According to rev-vdW-DF2, ScGe2SbTe5 in #156 (+3% (0001) biaxial strain) has a m_h* (harmonic average over directions) of 0.123 m_0, a strain energy E_s of 12.15 meV per atom and an average in-plane normal stress (+ tensile, − compressive) of 2.179 GPa.
At the DFT-PBEsol level, PbCdS2 in #156 (P = 1 GPa) (remark: doubtful) shows a m_h* (harmonic average over directions) of 0.717 m_0.